Simulation summary

PET-OMat-S (machine-learned potential) predicts that Ni₂GeSi (#31) (remark: without LO-TO splitting) has a highest-frequency Γ mode without LO–TO splitting of 384 cm-1. PET-MAD-S 1.6 (machine-learned potential) gives TaNb₄N₅ (#87) (remark: without LO-TO splitting) a highest-frequency Γ mode without LO–TO splitting of 565 cm-1. MACE-MPA-0 (machine-learned potential) predicts that NaLaNi₂O₄ (#38) (remark: without LO-TO splitting) has a highest-frequency Γ mode without LO–TO splitting of 561 cm-1. PET-OMAD-S (machine-learned potential) gives PbSnTe₃ (#160) (remark: without LO-TO splitting) a highest-frequency Γ mode without LO–TO splitting of 157 cm-1. DFT (PBEsol) gives InGaS3 (R3c) (remark: without LO-TO splitting) a highest-frequency Γ mode without LO–TO splitting of 356 cm-1. DFT (PBEsol) gives Mg₁₀CdPb (#189) (remark: without LO-TO splitting) a highest-frequency Γ mode without LO–TO splitting of 250 cm-1. MACE-MPA-0 (machine-learned potential) predicts that Zr₂PbSi (#31) (remark: without LO-TO splitting) has a highest-frequency Γ mode without LO–TO splitting of 318 cm-1. PET-OMAD-S (machine-learned potential) predicts that AgCuAl₂ (#8) (remark: without LO-TO splitting) has a highest-frequency Γ mode without LO–TO splitting of 329 cm-1. PET-OMAD-S (machine-learned potential) gives Ge₃C (#156) (remark: without LO-TO splitting) a highest-frequency Γ mode without LO–TO splitting of 657 cm-1. Stillinger-Weber (force field) gives Cd3Hg2S4Se (R3m) (remark: without LO-TO splitting) a highest-frequency Γ mode without LO–TO splitting of 372 cm-1. PBE+D3(BJ) gives C2As2Te (P-3m1) (remark: without LO-TO splitting) a highest-frequency Γ mode without LO–TO splitting of 594 cm-1. PET-OMAD-S (machine-learned potential) gives WMoSi4 (Cmme) (remark: without LO-TO splitting) a highest-frequency Γ mode without LO–TO splitting of 421 cm-1. MACE-MPA-0 (machine-learned potential) gives In4GaSb5 (Imm2) (remark: without LO-TO splitting) a highest-frequency Γ mode without LO–TO splitting of 192 cm-1. MACE-MPA-0 (machine-learned potential) gives Y₃C₂I (#164) (remark: without LO-TO splitting) a highest-frequency Γ mode without LO–TO splitting of 464 cm-1. PET-OMat-S+D3(BJ) (machine-learned potential) predicts that Hf₂SnS₃Se₃ (#8) (remark: without LO-TO splitting) has a highest-frequency Γ mode without LO–TO splitting of 308 cm-1. DFT (PBE) predicts that Fe2PtNi (Pmmm) (remark: without LO-TO splitting) has a highest-frequency Γ mode without LO–TO splitting of 252 cm-1.